## a-HfO2 (6.7 OH/nm²), Hf(NO3)4 adsorbed on a full inhibitor layer of butanethiol (bound by BuSH + OH* → C4H9S* + H2O; 3.3 per nm²), less one molecule per cell,, simulation cell cross-section 1.19 nm²
transition-state theory on ωB97M-V//r2SCAN+rVV10 results
remark: not checked against measurements; one patch of a glass that a learned potential made; with estimated vibrations
Arrhenius activation energy of molecular desorption (250 °C): 1.73 eV
log10 of the rate constant of molecular desorption in s⁻¹ (150 °C): -1.3
log10 of the rate constant of molecular desorption in s⁻¹ (250 °C): 2.7
log10 of the rate constant of molecular desorption in s⁻¹ (350 °C): 5.4